formula; space group; method; remark; energy relative to the F-43m order [meV/atom]
DyNiSb; P42/mmc; DFT-r2SCAN; doubtful: it includes the strain energy of another functional's geometry; 330.1
BaGeHgSr; P-43m, cubic; DFT (LDA); doubtful: it includes the strain energy of another functional's geometry; 56.11
BaO6SrTaZr; P4/nmm, tetragonal; DFT (LDA); doubtful: it includes the strain energy of another functional's geometry; -3.437
AuSbSn; P4_222, tetragonal; DFT-HSE06; doubtful: it includes the strain energy of another functional's geometry; 21.38
HfNaNbO6Sr; P4/nmm, tetragonal; SCAN; doubtful: it includes the strain energy of another functional's geometry; 19.58
GeLiPdSc; P-43m, cubic; DFT (LDA); doubtful: it includes the strain energy of another functional's geometry; 272.1
MgZnC; P42/mmc; vdW-DF3-opt1; -; 86.66
SnSiO4; P4122; OFR2; -; 25.02